DFT results

Task: estimate the r²SCAN result for Mo$_3$NaS$_3$ in P6$_3$/m.
Answer: calculated bandgap 0.00 eV

Task: estimate the HSE06+D3 result for VPS$_3$ in C2/m.
Answer: V/N 18.3 Å3/atom

Q: What does GGA-PBE give for ordered Ga$_{0.5}$Al$_{1.5}$O$_3$ in R3?
A: The bulk modulus K is 222 GPa.

Q: What does HSE give for TaS$_2$Cl$_2$ in C2/m?
A: The calculated bandgap is 2.25 eV.

Task: estimate the HSE result for GaFeCs$_2$S$_4$ in C2.
Answer: calculated bandgap 2.96 eV

Task: estimate the r2SCAN+U result for RuNi$_3$Li$_2$O$_8$ in P-1.
Answer: mass density 4.90 g cm⁻³ and energy relative to the most stable decomposition products 87 meV per atom

Task: estimate the r²SCAN result for Bi$_2$Ni$_3$S$_2$ in R-3m.
Answer: mass density 7.00 g cm⁻³, energy relative to the most stable decomposition products 238 meV per atom, cohesive energy per atom 3.57 eV/atom and N(E$_F$) 0.44 per eV per atom
In experiments on Bi2Ni3S2 (parkerite, Pmc21), the density is 8.4 g/cm³.

Task: estimate the r²SCAN result for NaOH in Pbcm.
Answer: modulus of rigidity (G) 26 GPa and modulus of elasticity 66 GPa

Q: What does r²SCAN give for TiBaGeO$_5$ in C2/c?
A: The calculated bandgap is 3.10 eV.

Task: estimate the r2SCAN+rVV10 result for BiMnBaH in R-3m.
Answer: formation enthalpy -0.51 eV/atom

Q: What does PET-OMat give for Zr4AsTe3 in P-6m2?
A: The MLIP-predicted thermal pressure coefficient αK_T at 300 K is 2.50 MPa/K.

Task: estimate the r2SCAN+rVV10 result for Sb4As2Te3 in P-3m1.
Answer: mass density 6.41 g cm⁻³, energy relative to the most stable decomposition products 29 meV per atom and N(E$_F$) 0.05 per eV per atom

Task: estimate the r²SCAN result for BeTiSi in P6$_3$/mmc.
Answer: modulus of rigidity (G) 110.3 GPa and modulus of elasticity 263 GPa

Q: What does r²SCAN give for AlCoPr$_2$O$_6$ in P2$_1$/c?
A: The V/N is 10.8 Å3/atom.

Task: estimate the r²SCAN result for CoNiF$_4$ in P2$_1$/c.
Answer: formation enthalpy -2.22 eV/atom

Q: What does r²SCAN give for LuYbRbF$_6$ in P3m1?
A: The V/N is 16.1 Å3/atom.

Q: What does r²SCAN give for Al$_8$NiFe$_4$ in R-3m?
A: The net magnetic moment μ is 0.00 μ_B/atom.

Q: What does r²SCAN give for Ni$_2$RuC$_6$N$_6$ in P-31m?
A: The net magnetic moment μ is 0.00 μ_B/atom.

Task: estimate the r2SCAN+rVV10 result for monoclinic AgK$_2$F$_4$.
Answer: mass density 3.58 g cm⁻³, energy relative to the most stable decomposition products 12 meV per atom and cohesive energy per atom 3.54 eV/atom

Q: What does HSE give for SnHgTl$_2$S$_4$ in I-42m?
A: The calculated bandgap is 1.60 eV.

Q: What does GGA-PBE give for Ga$_2$IrCoY in P4/nmm (spin polarization neglected)?
A: The formation enthalpy is -0.55 eV/atom.

Task: estimate the r²SCAN result for MnPdP in P-62m.
Answer: formation enthalpy -0.54 eV/atom

Q: What does r2SCAN+U give for NiZrCl6 in R-3?
A: The net magnetic moment μ is 0.00 μ_B/atom.

Q: What does r2SCAN+rVV10 give for Cd$_4$Ag$_2$PtRh in P4/mmm?
A: The modulus of rigidity (G) is 39.5 GPa and the modulus of elasticity is 107 GPa.